First-principles data

Au₂SiS₄ in P2/m by r2SCAN+rVV10 -> volume 24.5 Å3/atom
Ni2BO4 in Fd-3m by DFT (r2SCAN) -> K0 261 GPa